Simulation summary

compound, case, method, remark, electric quadrupole coupling constant C_Q of the O-17 nucleus [MHz]
non-crystalline InGaZnO₄, "O atom (bonded to 1 In and 3 Ga; to 1 In and 2 Ga without the defect; 2.76 Å from the defect) at an O vacancy (charge 0; the missing O was bonded to 2 Ga and 1 Zn; nearest metals Ga at 1.1 Å, Zn at 2.1 Å, Ga at 2.8 Å, Ga at 3.0 Å and Ga at 3.2 Å)", HSE06 on r2SCAN geometries, "such values missed their lab check; a learned potential made the glass; the sign means little, as η is near 1", 1.07